| formula | symmetry | system | method | result | experimental value |
|---|---|---|---|---|---|
| molybdenum ruthenium silicide (MoRuSi) | No. 216 | - | PET-OMat-S (machine-learned potential) | volume 16.3 Å³ per atom | - |
| PbSe | Cmcm | sheet, 1 layer | LDA (VWN) | calculated band gap 1.16 eV | bulk PbSe (halite, Fm-3m): band gap 0.27 eV |